| formula | case | method | remark | result |
|---|---|---|---|---|
| O vacancy decorated with 2 H atoms near the amorphous Al₂O₃/amorphous InGaZn₄O₇ interface | 1.0 Å into the a-InGaZn₄O₇ from interface 1 | HISS | one site in one model; one charge is only metastable; the glass itself may hold the carrier; the same calculation in HSE06 missed its lab check | transition level above valence band of amorphous InGaZn4O7 (+2/0) 3.56 eV |
| interstitial-type H defect near the boundary of non-crystalline HfO₂ on non-crystalline InGaZn₄O₇ | distance to interface 1 = 1.8 Å, in a-HfO₂, CN(O) = 1 at q = +1, CN(Ga) = 1 and CN(Zn) = 1 at q = -1 | HISS | one site in one model; one charge is only metastable; its depth differs with its charge; the same calculation in HSE06 missed its lab check | transition level above valence band of amorphous InGaZn4O7 (+1/-1) 3.91 eV |